Ba₂ScTaO₆ in P4/mmm, no. 123, neutral scandium-on-barium antisite defect (ScBa), periodic cell with 30 atoms / DFT (PBE) / average nearest-neighbor outward relaxation at the defect site -0.060 angstrom / largest displacement magnitude among host-lattice atoms 0.384 angstrom
2H delafossite CuAlO₂, neutral missing oxygen atom (VO), -2.4% biaxial strain in the (0001) plane, 32-atom supercell / DFT (PBE) / average nearest-neighbor outward relaxation at the defect site -0.102 angstrom / largest displacement magnitude among host-lattice atoms 0.374 angstrom
Pd₅CdAs in P4/mmm, no. 123, neutral cadmium-on-arsenic antisite defect (CdAs), periodic cell with 28 atoms / r2SCAN meta-GGA / average nearest-neighbor outward relaxation at the defect site 0.120 angstrom / largest displacement magnitude among host-lattice atoms 0.121 angstrom
ScGaN2 in Pmmn, neutral Ga vacancy, 32-atom cell / DFT (PBE) / average nearest-neighbor outward relaxation at the defect site 0.118 angstrom / largest displacement magnitude among host-lattice atoms 0.180 angstrom
Ge2SeTe in Cm, neutral Se-on-Te antisite (site 1 of 3), 36-atom cell / r2SCAN meta-GGA / average nearest-neighbor outward relaxation at the defect site -0.052 angstrom / largest displacement magnitude among host-lattice atoms 0.124 angstrom
CuInGeS₄ in I4̄, no. 82, neutral sulfur-on-germanium antisite defect (SGe), periodic cell with 35 atoms / DFT (PBE) / average nearest-neighbor outward relaxation at the defect site 0.111 angstrom / largest displacement magnitude among host-lattice atoms 0.375 angstrom
MoW3Te8 in Pm, neutral W vacancy (site 1 of 3), 24-atom cell / PBE+D3(BJ) / average nearest-neighbor outward relaxation at the defect site -0.004 angstrom / largest displacement magnitude among host-lattice atoms 0.424 angstrom
C15 NbCr₂ in Fd3̄m, no. 227, neutral missing chromium atom (VCr), periodic cell with 24 atoms / DFT (PBEsol) / average nearest-neighbor outward relaxation at the defect site -0.074 angstrom / largest displacement magnitude among host-lattice atoms 0.074 angstrom
ZrCuSiAs in P4/nmm, neutral Cu vacancy, 32-atom cell / DFT (PBEsol) / average nearest-neighbor outward relaxation at the defect site -0.047 angstrom / largest displacement magnitude among host-lattice atoms 0.078 angstrom
ordered Sn₀.₇₅Ge₀.₂₅O₂ in Pmmm, no. 47, neutral missing oxygen atom (VO) (site 4 of 4), periodic cell with 24 atoms / DFT (PBEsol) / average nearest-neighbor outward relaxation at the defect site -0.097 angstrom / largest displacement magnitude among host-lattice atoms 0.156 angstrom
ordered Cd₀.₈Hg₀.₂Se₀.₄Te₀.₆ in Imm2, no. 44, neutral mercury-on-cadmium antisite defect (HgCd) (site 2 of 4), periodic cell with 30 atoms / r2SCAN meta-GGA / average nearest-neighbor outward relaxation at the defect site 0.018 angstrom / largest displacement magnitude among host-lattice atoms 0.038 angstrom
MgSiO₃ in R32, no. 155, neutral missing oxygen atom (VO) (next to 2 Mg and 2 Si), periodic cell with 40 atoms / DFT (PBE) / average nearest-neighbor outward relaxation at the defect site -0.092 angstrom / largest displacement magnitude among host-lattice atoms 0.175 angstrom
ordered In₀.₃₇₅Ga₀.₃₇₅Al₀.₂₅N in Cm, no. 8, neutral missing indium atom (VIn) (site 3 of 3), periodic cell with 32 atoms / DFT (PBE) / average nearest-neighbor outward relaxation at the defect site 0.106 angstrom / largest displacement magnitude among host-lattice atoms 0.147 angstrom
ordered W₀.₇₅Mo₀.₂₅S₁.₂₅Se₀.₇₅ in Pm, no. 6, neutral molybdenum-on-selenium antisite defect (MoSe) (next to 1 Mo and 2 W), periodic cell with 24 atoms / rev-vdW-DF2 / average nearest-neighbor outward relaxation at the defect site -0.077 angstrom / largest displacement magnitude among host-lattice atoms 0.104 angstrom
HfZr3O8 in P-42m, neutral Hf-on-Zr antisite (site 2 of 2), 24-atom cell / DFT (PBEsol) / average nearest-neighbor outward relaxation at the defect site -0.007 angstrom / largest displacement magnitude among host-lattice atoms 0.010 angstrom
ordered W₀.₅Mo₀.₅Te₂ in P6̄m2, no. 187, neutral missing tellurium atom (VTe) (next to 3 W), periodic cell with 24 atoms / rev-vdW-DF2 / average nearest-neighbor outward relaxation at the defect site -0.197 angstrom / largest displacement magnitude among host-lattice atoms 0.244 angstrom